Within HSE06, the ZnFrI3 (010) surface (space group Cmc21) (14.7 Å thick film) is found to have an ionization potential of 6.59 eV.

the NiPt5Fe6 (001) surface (space group Immm) (16.9 Å thick film) was studied in r²SCAN, where its average nearest-neighbour interatomic distance equals 2.601 Å, its vertical distance between the film's topmost and bottommost nuclei equals 15.27 Å and its shortest interatomic distance equals 2.548 Å.